First-principles data

single adsorbed Ru atom at a B step on Ru(0001) with a triangular microfacet and an ordered In in every third edge site / transition-state theory on PBEsol (remark: the same calculation in r2SCAN+rVV10 missed its lab check on barriers; the adatom is metastable, as it's lower once it enters or rearranges the surface; functionals disagree on its spin; the added element's arrangement is assumed; the prefactor is assumed, and may be tenfold off) / step-edge exchange rate per path for adatom descent at 25 °C: 3.8e+07 s⁻¹ / step-edge exchange rate per path for adatom descent at 100 °C: 3.7e+08 s⁻¹ / step-edge exchange rate per path for adatom descent at 250 °C: 5.1e+09 s⁻¹ / step-edge exchange rate per path for adatom descent at 400 °C: 2.2e+10 s⁻¹